When the gas-phase oxidative addition Ru(cymene) + SiH2Cl2 → Ru(SiH2Cl)(cymene)Cl (cymene: p-cymene) is calculated with r2SCAN-D4//ωB97X-D3(BJ) (ωB97X-V for some structures) (remark: the same calculation in ωB97M-V missed its lab check on transition metals' reaction enthalpies), the reaction enthalpy at 298 K is -245.2 kJ/mol.